Calculated properties

| formula | system | functional | remark | nuclear quadrupole interaction constant C_Q(¹¹⁵In) [MHz] |
|---|---|---|---|---|
| low-density amorphous InGaZnO4 (5.24 g/cm³) | In atom (bonded to 5 O at 2.06 to 2.20 Å), melt-quench model no. 4, without defects | r²SCAN with semicore states | such values missed their lab check, which had only other elements; a learned potential made the glass; the sign means little, as η is near 1 | 169 |